Within PBEsol + Boltzmann transport with a constant mean free path, Heusler Cu2HfAl in Fm-3m (r2SCAN structure) (remark: not checked against measurements) is found to have a [ρ(B) − ρ(0)]/ρ(0) (orbital, B ⊥ J, mean of three axes, Bλ = 100 T nm) of 0.21 %, a [ρ(B) − ρ(0)]/ρ(0) (orbital, B ⊥ J, mean of three axes, Bλ = 1000 T nm) of 11 %, an orbital contribution to the longitudinal magnetoresistance at Bλ = 100 T nm, averaged over x, y and z of 0.29 % and an orbital contribution to the longitudinal magnetoresistance at Bλ = 1000 T nm, averaged over x, y and z of 14 %.
A complex of Li substituting for Zn and Sn substituting for In in IGZO (InGaZnO4) in P2/m (with its cations ordered, in its lowest form at each charge) was studied in hybrid DFT (HSE06) (remark: the pair may not be bound; the supercell may bias an open shell's anisotropy; not checked against measurements), where its minimum principal component of the elastic dipole tensor, charge state +2, Fermi level at the valence band maximum (positive for expansion) equals -3.7 eV, its intermediate principal double-force moment of the defect (elastic dipole, positive = expansive), charge +2, Fermi level at the top of the valence band equals 0.4 eV and its elastic dipole tensor, max. principal value (q = +2, E_F at VBM, > 0 for expansion) equals 9.9 eV.
CHCHCHCHCHCH/γ-TiAl(110) (Al-terminated) was studied in r2SCAN+rVV10//rev-vdW-DF2 (remark: the same calculation in rev-vdW-DF2 missed its lab check; the slab's lower magnetic state isn't used), where its ΔE_f [CH4(g)/H2(g) reference] equals 7.13 eV.
the thermal ALD cycle MoF6 → purge → Si2Cl6 → purge → H2 → purge for MoSi2 on Si-terminated MoSi2(112) of the tetragonal phase (doses: 10 Pa for 2 s then 100 Pa for 10 s then 100 Pa for 10 s, with 5 s purges) was studied in a mean-field microkinetic model on optB88-vdW//rev-vdW-DF2 (worse than guessing on published processes) (remark: this model missed its lab check; saturation is unsure, as dense layers rebuild the surface; no growth of MoSi2, with solid MoF3 favoured; that may be false, as this functional puts deposition too far uphill; not yet steady), where its net number of Mo atoms deposited per unit area per cycle at 200 °C equals 0.00 atoms/nm², its net number of Si atoms deposited per unit area per cycle at 200 °C equals -0.013 atoms/nm², its net number of Mo atoms deposited per unit area per cycle at 300 °C equals 0.00 atoms/nm² and its net number of Si atoms deposited per unit area per cycle at 300 °C equals -0.084 atoms/nm².
Within r2SCAN+rVV10, layered hexagonal (held flat) AlN with Sc on 8.33% of the cation sites (stress-free, one quasi-random Al44Sc4N48 cell) is found to have an average QTAIM atomic charge of Al of 2.52 e, an average QTAIM atomic charge of Sc of 1.88 e and an average QTAIM atomic charge of N of -2.47 e.
Within r2SCAN + spin-orbit coupling, LaAl in Cmcm (r2SCAN structure, axes c < b < a) is found to have an average Fermi velocity of 4.52 ×10⁵ m/s.
Within r2SCAN + Landauer transport, the junction of (110)-oriented bcc Ta with (111)-oriented fcc Cu (mean of 3 small samples, listed from the bottom up, matched at 10:14 surface cells, strained by up to 1.6%, each crystal's close-packed rows turned from the last one's by 9°, with about 25% of the atoms exchanged at random between the two interfacial planes) (remark: this method missed its lab check on sharp joins of pure metals; the mixing is imposed, and needn't be stable) is found to have an areal resistance of 1.08 fΩ m².
Within PBE0-D3(BJ)//ωB97X-D3(BJ), gaseous BaF2 (name: barium difluoride) (remark: not checked against measurements) is found to have a vertical ionization energy of 10.60 eV, an AIE of 9.98 eV, an electron affinity at the fixed neutral geometry of 0.56 eV, an adiabatic EA of 0.60 eV and a first VDE of the corresponding monoanion of 0.67 eV.